Calculated properties

- HNEtMe adsorbed on α-quartz SiO2(0001) with 9.7 geminal silanols per nm², associative (non-dissociative) adsorption at 0.70 nm⁻²: HSE06-D3//r2SCAN+rVV10 (remark: the same calculation in r2SCAN+rVV10 missed its lab check; at best metastable, as a reacted form is lower in r2SCAN+rVV10) adsorption energy (negative if bound) -0.76 eV